Calculations on an added Cl atom (bonded to 1 C at 1.77 Å; 0.8 Å into the amorphous SiO2 from the interface at the C face (000-1) of 4H-SiC) at a C dangling bond (backed by three Si) with added Cl (charge 0; 0.1 Å into the 4H-SiC from the interface at the C face (000-1) of 4H-SiC) in a stack of SiO2 on the polar faces of 4H-SiC with HSE06 (remark: one small model of the interface) yield an intrinsic-atomic-orbital (IAO) charge of Cl (ground state) of 0.03 e.